Computed values

PBEsol predicts that a TiNbWAl(110) slab in P4mm (6.9 Å film) has a work function of 4.71 eV.

r2SCAN+D3(BJ) predicts that phosphorus-site germanium in NiAs-type AlP in P63/mmc (1 in 24) has a density of states N(E) averaged over approximately E_F ± 0.4 eV of 0.173 states/eV per atom.

PET-OMat-S (machine-learned potential) predicts that uranium-site tantalum in Th3P4-type U3Sb4 (1 in 12) has a substitutional energy of 1.41 eV.

SG4 gives Nb3S4 in P63/m a density of states N(E) averaged over approximately E_F ± 0.4 eV of 0.441 states/eV per atom.

TPSS gives niobium-site gallium in fergusonite YNbO4 in C2/c (1 in 4) (remark: doubtful: it includes the strain energy of another functional's geometry) a substitutional energy of 6.62 eV.

HSE06 gives an Au2AgInSb(11-20) slab in P3m1 (8.6 Å film) (remark: doubtful) a work function of 4.46 eV.

r2SCAN+rVV10 gives TiCo2Al5 in P2/m a density of states N(E) averaged over approximately E_F ± 0.4 eV of 0.558 states/eV per atom.

LDA predicts that gallium-site tin in MAX-phase Ti2GaN (1 in 8) has a density of states N(E) averaged over approximately E_F ± 0.4 eV of 0.454 states/eV per atom.